DFT results

Compound, Symmetry, Method, Average Bader volume of Ti [Å^3], Average Bader volume of Ta [Å^3], Average Bader volume of Sn [Å^3]
tetragonal Sn1 Ta2 Ti1, "P4/mmm, No. 123", r²SCAN, 11.4, 19.3, 23.1